{"compound": "monoclinic Al₃GaIn₂YN₇", "space_group": "Cm, no. 8", "method": "GGA-PBEsol", "E_mix (ref. In₃GaAl₃N₇ and Y₃GaAl₃N₇, both Cm) [meV atom⁻¹]": -2.282}